Simulation summary

1. formation of H2O and Si(OSiH3)4 from H2O2 and Si(SiH3)(OSiH3)3 in aqueous solution, 1 M undissociated species in pure water, implicit solvent only: LC-ωPBE-D3(BJ)/SMD//B3LYP-D4 (remark: checked against only a few measurements) Gibbs energy of reaction at 25 °C -533.7 kJ/mol